First-principles data

Within r2SCAN, Zn_Al substitution at the Σ3 (111)[1-10] STGB in CsCl-type NiAl (7.04 solute atoms/nm²) (remark: the solute's site lies off the boundary plane) is found to have a shortest Zn-Ni distance of 2.36 Å, a shortest Zn-Al distance of 2.81 Å, a Bader charge of the Zn solute of 0.14 e and an expansion normal to the boundary, relative to the clean one of 0.00 Å.